1. epsilon-indium monoselenide (space group P-6m2), Se-site Fe (FeSe) (site 1 of 2), 1 out of 16: PBEsol+SOC M_tot per cell 2.073 μ_B, largest atomic spin magnetic moment 2.652 μ_B, maximum absolute local orbital moment 0.345 μ_B
2. Ta3CrSe8 (space group P-6m2), neutral Se vacancy defect (VSe) (site 4 of 4), cell size N_atoms = 36: HSE (remark: not the ground state) M_tot per cell 1.227 μ_B, largest atomic spin magnetic moment 3.088 μ_B
3. wolframite-type indium vanadate (space group P2/c), vanadium-site Ga (Ga_V), 1 out of 4: r²SCAN M_tot per cell 2 μ_B, largest atomic spin magnetic moment 0.734 μ_B
4. cinnabar cadmium telluride, Cd-site Ru (RuCd), 1 out of 12: WC M_tot per cell 1.963 μ_B, largest atomic spin magnetic moment 1.384 μ_B
5. Pb2CoWO6 (lead cobalt tungstate) (space group C2/m), W-site Nb (NbW), 1 out of 4: EV93 (remark: not the ground state) M_tot per cell 13 μ_B, largest atomic spin magnetic moment 2.746 μ_B
6. Fr2MoOCl5 (space group I4mm), neutral Cl interstitial, 36-atom cell: GGA-PBEsol (remark: doubtful) M_tot per cell 3 μ_B
7. CdZnSSe (space group P3m1), Cl substituting for S (next to 4 Cd), 25% Cl: HSEsol (remark: doubtful) M_tot per cell 0.125 μ_B, largest atomic spin magnetic moment 0.043 μ_B
8. SrB4O7 (space group Pmn21), Ge substituting for B (site 2 of 2), 1 in 16: WC M_tot per cell 1 μ_B, largest atomic spin magnetic moment 0.403 μ_B
9. MgCuVO4 (space group Cmcm), Ge substituting for V, 1 in 6: r²SCAN M_tot per cell 0.998 μ_B, largest atomic spin magnetic moment 0.232 μ_B
10. Na3InCl6 (space group R3), Na-site Hg (HgNa) (site 3 of 3), 1 out of 9: GGA-PBEsol (remark: doubtful: the moment doesn't fit the electron count, so bands are partly filled on this k-mesh) M_tot per cell 0.777 μ_B, largest atomic spin magnetic moment 0.309 μ_B
11. CuAlBr4 (space group P-42c), Sn substituting for Al, 1 in 4: SCAN0 (remark: doubtful) M_tot per cell 0.000 μ_B, largest atomic spin magnetic moment 0.000 μ_B
12. ilmenite-type ZnSiO3 (space group R-3), Mg substituting for Si, 1 in 14: r²SCAN M_tot per cell 2 μ_B, largest atomic spin magnetic moment 0.138 μ_B
13. MgMnC2O6 (space group R-3), Mn-site Fe (FeMn), 1 out of 4: WC M_tot per cell 19 μ_B, largest atomic spin magnetic moment 4.188 μ_B
14. chalcopyrite copper aluminum ditelluride, Al-site Mn (MnAl), 1 out of 10: GGA-PBEsol (remark: doubtful: the moment doesn't fit the electron count, so bands are partly filled on this k-mesh) M_tot per cell 4.101 μ_B, largest atomic spin magnetic moment 3.996 μ_B
15. AgRhGeS4 (space group Imma), S-site As (AsS) (next to 1 Ag, 1 Ge and 2 Rh), 1 out of 16: optB86b-vdW (remark: doubtful) M_tot per cell 0.002 μ_B, largest atomic spin magnetic moment 0.000 μ_B
16. RbKPtTe2 (space group Imm2), neutral Rb vacancy defect (VRb), cell size N_atoms = 40: GGA-PBEsol (remark: doubtful) M_tot per cell 0.252 μ_B, largest atomic spin magnetic moment 0.024 μ_B
17. W2CrSe4Te2 (space group P3m1), neutral Te on the W site (TeW) (site 2 of 2), cell size N_atoms = 36: rVV10 (remark: doubtful: the cell isn't fully relaxed) M_tot per cell 0.500 μ_B, largest atomic spin magnetic moment 1.261 μ_B
18. PbCdZn2Se4 (space group I-4), Pb-site Ag (AgPb), 1 out of 4: r2SCAN+rVV10 (remark: doubtful: the moment doesn't fit the electron count, so bands are partly filled on this k-mesh) M_tot per cell 0.764 μ_B, largest atomic spin magnetic moment 0.072 μ_B
19. NiTeO4 (space group P-1), neutral interstitial O (O_i), cell size N_atoms = 36: GGA-PBEsol (remark: doubtful: it relaxed to a cell whose proportions differ from the given one's by over 8%) M_tot per cell 0.000 μ_B, largest atomic spin magnetic moment 1.458 μ_B
20. Sn2GeSiO8 (space group Imm2), Sn-site W (WSn) (site 2 of 2), 1 out of 8: r2SCAN+rVV10 M_tot per cell 1.926 μ_B, largest atomic spin magnetic moment 0.958 μ_B
21. Mg2Sc3GaO8 (space group Cm), O-site N (NO) (site 5 of 8), 1 out of 16: MS1 M_tot per cell 1 μ_B, largest atomic spin magnetic moment 0.535 μ_B
22. rhombohedral bismuth selenide (space group R-3m), Se-site C (CSe) (3-fold site), 8.33% C doping: LDA (remark: doubtful: the moment doesn't fit the electron count, so bands are partly filled on this k-mesh) M_tot per cell 1.22 μ_B, largest atomic spin magnetic moment 0.345 μ_B
23. LiNbO3-type magnesium titanate, Ti-site Bi (BiTi), 1 out of 8: TASK M_tot per cell 1 μ_B, largest atomic spin magnetic moment 0.175 μ_B
24. Mg2GaAl3O8 (space group R3m), P substituting for O (next to 3 Al and 1 Mg), 1 in 32: vdW-DF2 M_tot per cell 0.999 μ_B, largest atomic spin magnetic moment 0.326 μ_B